DFT results

## adlayer of atomic Si on Si-terminated MnP-type RhSi(011) (axes b < a < c), cell cross-section 1.58 nm^2
RPBE//rev-vdW-DF2 results
remark: not checked against measurements; lies above a mixture of thinner and denser layers in rev-vdW-DF2
mean formation energy per adsorbate (5.1 per nm², against SiH4(g) and H2(g)): -0.08 eV

## an adlayer of atomic H on N-terminated ε-TaN(10-11), 1.12 nm² cell
RPBE//rev-vdW-DF2 results
remark: not checked against measurements
mean formation energy per adsorbate (0.9 per nm², against H2(g)): -0.80 eV
mean formation energy per adsorbate (3.6 per nm², against H2(g)): -0.80 eV
mean formation energy per adsorbate (7.1 per nm², against H2(g)): -0.71 eV
mean formation energy per adsorbate (14.3 per nm², against H2(g)): -0.49 eV
mean formation energy per adsorbate (17.9 per nm², against H2(g)): -0.43 eV
mean formation energy per adsorbate (21.4 per nm², against H2(g)): -0.26 eV

## CHC adlayer on the Si-terminated ZrSi$_{2}$(021) surface (c < a < b), cell cross-section 0.92 nm^2
rev-vdW-DF2 results
remark: not checked against measurements; the surface itself rearranges; lies above a mixture of thinner and denser layers in rev-vdW-DF2
mean formation energy per adsorbate (7.6 per nm², against CH4(g) and H2(g)): 3.08 eV
mean formation energy per adsorbate (8.7 per nm², against CH4(g) and H2(g)): 3.20 eV
mean formation energy per adsorbate (10.9 per nm², against CH4(g) and H2(g)): 3.38 eV

## adlayer of Cp on Si-terminated tetragonal MoSi2(112), cell cross-section 1.65 nm^2
r2SCAN+rVV10//rev-vdW-DF2 results
remark: not checked against measurements; the surface itself rearranges; a forced packing, past saturation
mean formation energy per adsorbate (6.1 per nm², against CH4(g) and H2(g)): 6.94 eV

## layer of surface-bound CH$_{3}$C on (010)-oriented NiSi with nickel–silicon termination (unit cell with b < a < c), cell cross-section 1.16 nm^2
r2SCAN+rVV10//rev-vdW-DF2 results
remark: not checked against measurements; the surface itself rearranges; at best metastable in rev-vdW-DF2
mean formation energy per adsorbate (9.5 per nm², against CH4(g) and H2(g)): 2.44 eV

## CH adsorbed on Co(0001), cell cross-section 0.85 nm^2
RPBE//rev-vdW-DF2 results
remark: not checked against measurements
mean formation energy per adsorbate (1.2 per nm², against CH4(g) and H2(g)): 1.51 eV
mean formation energy per adsorbate (4.7 per nm², against CH4(g) and H2(g)): 1.49 eV
mean formation energy per adsorbate (7.1 per nm², against CH4(g) and H2(g)): 1.49 eV
mean formation energy per adsorbate (10.6 per nm², against CH4(g) and H2(g)): 1.59 eV
mean formation energy per adsorbate (14.1 per nm², against CH4(g) and H2(g)): 1.73 eV
mean formation energy per adsorbate (16.5 per nm², against CH4(g) and H2(g)): 1.88 eV

## adsorbed O atoms on the Si-terminated PtSi(011) facet (b < a < c setting), cell cross-section 1.58 nm^2
r2SCAN+rVV10//rev-vdW-DF2 results
remark: not checked against measurements; the surface itself rearranges; may be far too high, as forms that rebuild the surface were set aside
mean formation energy per adsorbate (7.6 per nm², against O2(g)): -3.11 eV
mean formation energy per adsorbate (10.8 per nm², against O2(g)): -2.96 eV

## atomic bromine adsorbed as a layer on W(110), cell cross-section 1.14 nm^2
r2SCAN+rVV10//rev-vdW-DF2 results
mean formation energy per adsorbate (8.8 per nm², against Br2(g)): -2.48 eV
mean formation energy per adsorbate (10.5 per nm², against Br2(g)): -2.20 eV

## Si-terminated Mo$_{5}$Si$_{3}$(110) with an adlayer of Cl atoms, cell cross-section 1.01 nm^2
optB88-vdW//rev-vdW-DF2 results
remark: not checked against measurements; the surface itself rearranges
mean formation energy per adsorbate (14.9 per nm², against Cl2(g)): -1.11 eV

## adlayer of acac on Ru(0001), 1.59 nm² cell, acac: acetylacetonate
r2SCAN+rVV10//rev-vdW-DF2 results
remark: not checked against measurements
mean formation energy per adsorbate (0.6 per nm², against CH4(g), H2O(g) and H2(g)): 3.92 eV
mean formation energy per adsorbate (1.3 per nm², against CH4(g), H2O(g) and H2(g)): 3.94 eV
mean formation energy per adsorbate (1.9 per nm², against CH4(g), H2O(g) and H2(g)): 3.98 eV
mean formation energy per adsorbate (2.5 per nm², against CH4(g), H2O(g) and H2(g)): 4.17 eV
mean formation energy per adsorbate (3.1 per nm², against CH4(g), H2O(g) and H2(g)): 4.36 eV
mean formation energy per adsorbate (3.8 per nm², against CH4(g), H2O(g) and H2(g)): 4.67 eV

## (110) facet of NiAl, Al/Ni-terminated, with adsorbed CN, cell cross-section 0.94 nm^2
optB88-vdW//rev-vdW-DF2 results
remark: not checked against measurements
mean formation energy per adsorbate (1.1 per nm², against CH4(g), NH3(g) and H2(g)): 2.18 eV
mean formation energy per adsorbate (3.2 per nm², against CH4(g), NH3(g) and H2(g)): 2.27 eV
mean formation energy per adsorbate (4.3 per nm², against CH4(g), NH3(g) and H2(g)): 2.26 eV
mean formation energy per adsorbate (6.4 per nm², against CH4(g), NH3(g) and H2(g)): 2.27 eV
mean formation energy per adsorbate (8.5 per nm², against CH4(g), NH3(g) and H2(g)): 2.45 eV
mean formation energy per adsorbate (9.6 per nm², against CH4(g), NH3(g) and H2(g)): 2.56 eV

## layer of NH$_{2}$ adsorbed on the scandium/silicon-terminated (010) facet of ScSi (indexed with c < a < b), cell cross-section 1.16 nm^2
RPBE//rev-vdW-DF2 results
remark: not checked against measurements; the surface itself rearranges; may be far too high, as forms that rebuild the surface were set aside
mean formation energy per adsorbate (12.0 per nm², against NH3(g) and H2(g)): -0.17 eV
mean formation energy per adsorbate (12.9 per nm², against NH3(g) and H2(g)): -0.08 eV
mean formation energy per adsorbate (13.8 per nm², against NH3(g) and H2(g)): 0.02 eV

## an adlayer of atomic C on Ir(211), 1.09 nm² cell
r2SCAN+rVV10//rev-vdW-DF2 results
remark: the surface itself rearranges
mean formation energy per adsorbate (16.4 per nm², against CH4(g) and H2(g)): 2.40 eV
mean formation energy per adsorbate (17.4 per nm², against CH4(g) and H2(g)): 2.47 eV

## layer of N* adatoms on Si-terminated TiSi(210) (axis convention b < c < a), cell cross-section 0.97 nm^2
r2SCAN+rVV10//rev-vdW-DF2 results
remark: not checked against measurements; the surface itself rearranges; may be too high, as it was run without spin
mean formation energy per adsorbate (10.3 per nm², against N2(g)): -1.13 eV

## adlayer of acac on Al-terminated RuAl(100), 1.61 nm² cell, acac: acetylacetonate
RPBE//rev-vdW-DF2 results
remark: not checked against measurements; a forced packing, past saturation
mean formation energy per adsorbate (5.6 per nm², against CH4(g), H2O(g) and H2(g)): 7.04 eV

## Cl adatom overlayer on N/Ti-terminated TiN(100), cell cross-section 1.07 nm^2
optB88-vdW//rev-vdW-DF2 results
remark: not checked against measurements
mean formation energy per adsorbate (0.9 per nm², against Cl2(g)): -2.65 eV
mean formation energy per adsorbate (3.7 per nm², against Cl2(g)): -2.47 eV
mean formation energy per adsorbate (5.6 per nm², against Cl2(g)): -2.37 eV
mean formation energy per adsorbate (7.5 per nm², against Cl2(g)): -2.24 eV
mean formation energy per adsorbate (9.3 per nm², against Cl2(g)): -2.06 eV
mean formation energy per adsorbate (11.2 per nm², against Cl2(g)): -1.88 eV

## an adlayer of CH on Cu(111), 0.9 nm² cell
RPBE//rev-vdW-DF2 results
mean formation energy per adsorbate (1.1 per nm², against CH4(g) and H2(g)): 2.80 eV
mean formation energy per adsorbate (4.4 per nm², against CH4(g) and H2(g)): 2.74 eV

## Si-terminated NiSi$_{2}$(111) with an adlayer of C atoms, cell cross-section 1.15 nm^2
r2SCAN+rVV10//rev-vdW-DF2 results
remark: not checked against measurements; the surface itself rearranges
mean formation energy per adsorbate (8.7 per nm², against CH4(g) and H2(g)): 2.66 eV
mean formation energy per adsorbate (9.5 per nm², against CH4(g) and H2(g)): 2.66 eV
mean formation energy per adsorbate (10.4 per nm², against CH4(g) and H2(g)): 2.70 eV

## O adatom overlayer on Al/Ir-terminated IrAl(110), cell cross-section 1.02 nm^2
RPBE//rev-vdW-DF2 results
remark: not checked against measurements
mean formation energy per adsorbate (1.0 per nm², against O2(g)): -2.28 eV
mean formation energy per adsorbate (3.9 per nm², against O2(g)): -2.50 eV
mean formation energy per adsorbate (5.9 per nm², against O2(g)): -2.49 eV
mean formation energy per adsorbate (7.8 per nm², against O2(g)): -2.49 eV

## N adatom overlayer on Co/Si-terminated CoSi$_{2}$(110), cell cross-section 1.21 nm^2
optB88-vdW//rev-vdW-DF2 results
remark: not checked against measurements; lies above a mixture of thinner and denser layers in rev-vdW-DF2
mean formation energy per adsorbate (2.5 per nm², against N2(g)): -0.47 eV

## SiH adsorbed on Mo(111), cell cross-section 1.2 nm^2
rev-vdW-DF2 results
mean formation energy per adsorbate (13.3 per nm², against SiH4(g) and H2(g)): -1.33 eV
mean formation energy per adsorbate (14.1 per nm², against SiH4(g) and H2(g)): -1.24 eV

## Al$_{3}$Sc(111) (Al/Sc-terminated) with an acac adlayer, 2.03 nm² cell, acac: acetylacetonate
optB88-vdW//rev-vdW-DF2 results
remark: not checked against measurements; the surface itself rearranges
mean formation energy per adsorbate (3.4 per nm², against CH4(g), H2O(g) and H2(g)): 3.01 eV

## CH$_{3}$C adsorbate layer on the Si termination of C49-TiSi$_{2}$(021) (axis convention a < c < b), cell cross-section 1.36 nm^2
RPBE//rev-vdW-DF2 results
remark: not checked against measurements; the surface itself rearranges
mean formation energy per adsorbate (8.8 per nm², against CH4(g) and H2(g)): 3.13 eV
mean formation energy per adsorbate (11.1 per nm², against CH4(g) and H2(g)): 3.56 eV

## adlayer of atomic Ru on Ru/Si-terminated CsCl-type RuSi(110), cell cross-section 0.97 nm^2
RPBE//rev-vdW-DF2 results
remark: not checked against measurements; the surface itself rearranges; lies above a mixture of thinner and denser layers in rev-vdW-DF2; the program warned about an electronic state
mean formation energy per adsorbate (10.3 per nm², against Ru(s)): 0.96 eV